According to r2SCAN-D4//ωB97X-D3(BJ), the gas-phase dissociative electron attachment e⁻ + WCl5(OtBu) → WCl5⁻ + OtBu (remark: not checked against measurements) has a thermochemical threshold energy at 0 K of 0.01 eV.
According to r2SCAN-D4//ωB97X-D3(BJ), the gas-phase dissociative ionization e⁻ + VH(vinyl)3 → VH(vinyl)2⁺ (rearranged) + C2H3 + 2 e⁻ (remark: not checked against measurements) has a thermochemical threshold energy at 0 K of 8.14 eV.
According to CCSD(T)//ωB97X-D3(BJ), the gas-phase dissociative electron attachment e⁻ + GeMe2(NMe2) → GeMe2⁻ + NMe2 (remark: not checked against measurements) has a thermochemical threshold energy at 0 K of 1.55 eV.
According to r2SCAN-D4//ωB97X-D3(BJ), the gas-phase dissociative ionization e⁻ + CoCp(PMe3) → CoCp⁺ + PMe3 + 2 e⁻ (remark: not checked against measurements) has a thermochemical threshold energy at 0 K of 9.03 eV.
According to CCSD(T)//ωB97X-D3(BJ), the gas-phase dissociative ionization e⁻ + MgCp(NHMe) → Mg(NHMe)⁺ + Cp + 2 e⁻ (remark: not checked against measurements) has a thermochemical threshold energy at 0 K of 10.65 eV.
According to r2SCAN-D4//ωB97X-D3(BJ), the gas-phase ion-pair formation e⁻ + Ni(OH)(hfac) → Ni(hfac)⁺ + OH⁻ + e⁻ (hfac: hexafluoroacetylacetonato) (remark: not checked against measurements) has a thermochemical threshold energy at 0 K of 10.13 eV.
At the ωB97M-V//ωB97X-D3(BJ) level, the gas-phase ion-pair formation e⁻ + Mo(vtms)(CO)4 → Mo(vtms)(CO)3⁻ (rearranged) + CO⁺ + e⁻ (vtms: vinyltrimethylsilane) (remark: not checked against measurements; a structure keeps a stray imaginary mode) shows a thermochemical threshold energy at 0 K of 14.12 eV.
According to PBE0-D3(BJ)//ωB97X-D3(BJ), the gas-phase ion-pair formation e⁻ + Si(NMe2)(OMe) → Si(OMe)⁻ + NMe2⁺ (rearranged) + e⁻ (remark: not checked against measurements) has a thermochemical threshold energy at 0 K of 9.13 eV.
According to r2SCAN-D4//ωB97X-D3(BJ), the gas-phase dissociative ionization e⁻ + PdH(hfac) → Pd(hfac)⁺ + H + 2 e⁻ (hfac: hexafluoroacetylacetonato) (remark: not checked against measurements) has a thermochemical threshold energy at 0 K of 10.68 eV.
According to CCSD(T)//ωB97X-D3(BJ), the gas-phase dissociative ionization e⁻ + GaCl2(NMe3) → GaCl2⁺ + NMe3 + 2 e⁻ (remark: not checked against measurements) has a thermochemical threshold energy at 0 K of 9.44 eV.
At the CCSD(T)//ωB97X-D3(BJ) level, the gas-phase dissociative ionization e⁻ + AsCl2(OiPr) → AsCl(OiPr) + Cl⁺ + 2 e⁻ (remark: not checked against measurements) shows a thermochemical threshold energy at 0 K of 16.29 eV.
At the B2GP-PLYP-D3(BJ)//ωB97X-D3(BJ) level, the gas-phase ion-pair formation e⁻ + CrO2(OH)(OtBu) → CrO(OH)(OtBu)⁺ + O⁻ + e⁻ (remark: not checked against measurements; the double hybrid and the other functionals disagree; spin-contaminated) shows a thermochemical threshold energy at 0 K of 13.92 eV.
According to CCSD(T)//ωB97X-D3(BJ), the gas-phase ion-pair formation e⁻ + Fe(acac) → Fe⁺ + acac⁻ + e⁻ (acac: acetylacetonato) (remark: not checked against measurements; a ground state's spin is unsure) has a thermochemical threshold energy at 0 K of 8.69 eV.
According to r2SCAN-D4//ωB97X-D3(BJ), the gas-phase ion-pair formation e⁻ + VH(OEt)3 → V(OEt)3⁺ + H⁻ + e⁻ (remark: not checked against measurements) has a thermochemical threshold energy at 0 K of 7.69 eV.
At the CCSD(T)//ωB97X-D3(BJ) level, the gas-phase dissociative electron attachment e⁻ + SnHEt3 → SnHEt2⁻ + C2H5 (remark: not checked against measurements) shows a thermochemical threshold energy at 0 K of 1.09 eV.
At the CCSD(T)//ωB97X-D3(BJ) level, the gas-phase dissociative ionization e⁻ + HfCl2(OiPr) → HfCl(OiPr)⁺ + Cl + 2 e⁻ (remark: not checked against measurements) shows a thermochemical threshold energy at 0 K of 11.85 eV.
At the CCSD(T)//ωB97X-D3(BJ) level, gas-phase dissociative attachment (e + Fe(C$_{4}$H$_{6}$)(CO) → CO + Fe(C$_{4}$H$_{6}$)⁻) (ligand: butadiene) (remark: not checked against measurements; some of this molecule's thresholds have a large triples correction; a ground state's spin is unsure) shows a thermochemical threshold energy at 0 K of 1.27 eV.
At the CCSD(T)//ωB97X-D3(BJ) level, the gas-phase ion-pair formation e⁻ + HiPr-fmd → (CH3)2CHNCHNH⁻ + iPr⁺ + e⁻ (parent molecule: N,N'-diisopropylformamidine) (remark: not checked against measurements) shows a thermochemical threshold energy at 0 K of 8.91 eV.
At the PBE0-D3(BJ)//ωB97X-D3(BJ) level, electron-impact ion-pair formation from gas-phase Nb(CF$_{3}$)Cl$_{4}$ giving rearranged Nb(CF$_{3}$)Cl$_{3}$⁺ and Cl⁻ (remark: not checked against measurements) shows a thermochemical threshold energy at 0 K of 7.68 eV.
According to PBE0-D3(BJ)//ωB97X-D3(BJ), the dissociative attachment of a free electron to LaCl$_{2}$(NiPr$_{2}$) (gas phase, products LaCl(NiPr$_{2}$)⁻ and Cl) (remark: not checked against measurements) has a thermochemical threshold energy at 0 K of 4.62 eV.
According to CCSD(T)//ωB97X-D3(BJ), the gas-phase ion-pair formation e⁻ + TiCl4(NCMe) → TiCl3(NCMe)⁺ + Cl⁻ + e⁻ (NCMe: acetonitrile) (remark: not checked against measurements; some of this molecule's thresholds have a large triples correction) has a thermochemical threshold energy at 0 K of 6.67 eV.
At the r2SCAN-D4//ωB97X-D3(BJ) level, the gas-phase dissociative ionization e⁻ + La(OH)(OiPr)2 → La(OiPr)2⁺ + OH + 2 e⁻ (remark: not checked against measurements) shows a thermochemical threshold energy at 0 K of 9.64 eV.
At the r2SCAN-D4//ωB97X-D3(BJ) level, the gas-phase ion-pair formation e⁻ + Ti(OMe)4(NHMe2) → Ti(OMe)3(NHMe2)⁺ + OCH3⁻ + e⁻ (remark: not checked against measurements) shows a thermochemical threshold energy at 0 K of 7.11 eV.
At the CCSD(T)//ωB97X-D3(BJ) level, the gas-phase ion-pair formation e⁻ + SnCl2(OEt) → SnCl(OEt)⁺ + Cl⁻ + e⁻ (remark: not checked against measurements) shows a thermochemical threshold energy at 0 K of 7.58 eV.